[DFT (PBEsol)] aluminum (Al) (space group Fm-3m), compressive loading in the [110] direction, uniaxial stress state (remark: not checked against measurements; in r2SCAN an instability sets in before the peak; the crystal gives way abruptly): ideal compressive strength (first peak of the true stress) = 118.5 GPa, engineering compressive strain at the peak stress = 25.5 %
[RPBE] cobalt disilicide (CoSi2) (space group Fm-3m), cubic fluorite, compressed along [110] with the remaining strain components free to relax (remark: not checked against measurements; in r2SCAN an instability sets in before the peak): ideal compressive strength (first peak of the true stress) = 19.0 GPa, engineering compressive strain at the peak stress = 19 %